Task: estimate the ωB97M-V without VV10//ωB97X-D3(BJ) result for gaseous ReO2(OH) (name: hydroxodioxorhenium) (remark: not checked against measurements).
Answer: mean static electronic polarizability ⟨α⟩ 7.17 Å³

Q: What does ωB97M-V without VV10//ωB97X-D3(BJ) give for gaseous PEt (name: ethylphosphorus) (remark: not checked against measurements)?
A: The mean static electronic polarizability ⟨α⟩ is 8.02 Å³.